Simulation summary

Task: estimate the r2SCAN result for Ca₂Pd₄ZnSb₃ [P-4m2].
Answer: electron occupation of the 4d subshell per palladium atom 9.4, EF-referenced center of mass of the occupied Pd 4d partial DOS -3.43 eV, electron occupation of the 3d subshell per zinc atom 10, EF-referenced center of mass of the occupied Zn 3d partial DOS -7.54 eV, electron occupation of the 5s subshell per antimony atom 1.6 and EF-referenced center of mass of the occupied Sb 5s partial DOS -10.01 eV

Task: estimate the r2SCAN result for Na3Cr3SnS8 [R-3m].
Answer: electron effective mass 0.53 m0

Task: estimate the r2SCAN result for La₂Au₄InGe₃ [P-4m2].
Answer: imaginary part of the interband dielectric function at 0.5 eV 55, imaginary part of the interband dielectric function at 0.75 eV 31, imaginary part of the interband dielectric function at 1 eV 22, imaginary part of the interband dielectric function at 1.25 eV 20, imaginary part of the interband dielectric function at 1.5 eV 22 and imaginary part of the interband dielectric function at 2 eV 21

Q: What does r2SCAN give for NiPdCu₄ [P4/mmm]?
A: The B0 is 177 GPa.

Q: What does r2SCAN give for Zr₂Ti [Cmcm]?
A: The 4d-projected local density of states at the Fermi level per eV per zirconium atom is 0.72 and the 3d-projected local density of states at the Fermi level per eV per titanium atom is 1.00.

Task: estimate the r2SCAN result for Ti₃Fe₂Zn [P4/mmm].
Answer: magnetization M 0.05 μB per atom

Task: estimate the r2SCAN result for the 121Sb Mössbauer effect in TiNi₅Sb [P4/mmm].
Answer: Sb Mössbauer isomer shift with respect to InSb 1.46 mm/s, Sb quadrupole coupling constant 1.96 mm/s, antimony electric field gradient (Vzz) -4.48 ×10²¹ V/m² and asymmetry parameter of the electric field gradient at Sb 0.00

Q: What does r2SCAN give for Sc2HfAlN [P4/mmm]?
A: The volume per atom is 16.9 Å3/atom.

Q: What does r²SCAN+rVV10 give for Tl5Te2Cl [I4/mcm]?
A: The m*_DOS (electrons) is 0.29 m0, the effective conduction band density of states (300 K) is 3.9e+18 per cm³, the spacing of the two lowest CBs is 0.69 eV, the hole mass is 0.23 m0, the m*_DOS,h is 0.22 m0 and the NV (300 K) is 2.6e+18 per cm³.

Task: estimate the r2SCAN result for CeAsOSe₂ [P2₁/m].
Answer: electron occupation of the 4p subshell per arsenic atom 2.5, EF-referenced center of mass of the occupied As 4p partial DOS -4.26 eV, electron occupation of the 2p subshell per oxygen atom 4.7, EF-referenced center of mass of the occupied O 2p partial DOS -4.44 eV, electron occupation of the 4p subshell per selenium atom 4.3 and EF-referenced center of mass of the occupied Se 4p partial DOS -3.20 eV

Q: What does r2SCAN give for Sc₄Rh₂Au [R-3m]?
A: The reflection dip wavelength λ_dip is 440 nm and the reflectance at the dip is 34 %.

Task: estimate the r2SCAN result for Sr₂Au₄Zn₃Ga [P-4m2].
Answer: volume-specific absorption cross-section σ_abs/V of a small sphere in H₂O (400–700 nm) 20 μm²/μm³ and volume-specific absorption cross-section σ_abs/V of a small sphere in H₂O (700–1350 nm) 3.9 μm²/μm³

Q: What does r2SCAN give for Ca2B5 [C2/c]?
A: The hyperbolic spectral bandwidth Δ(ħω) is 0.07 eV and the mean imaginary part of the interband dielectric function from 800 to 2500 nm is 12.

Q: What does HSE06 give for MoOF [C2/m]?
A: The calculated band gap is 2.75 eV.

Q: What does r2SCAN give for Au3GeSb2 [I4/mmm]?
A: The minimum gold–antimony bond distance d_min is 2.72 Å and the minimum gold–germanium bond distance d_min is 2.80 Å.

Task: estimate the r2SCAN result for Ca₅PdIn₄ [P4/mmm].
Answer: palladium electric field gradient (Vzz) -4.23 ×10²¹ V/m², asymmetry parameter of the electric field gradient at Pd 0.00, size of the Pd NMR quadrupolar coupling CQ 67.5 MHz and highest-frequency Pd NQR line 20.2 MHz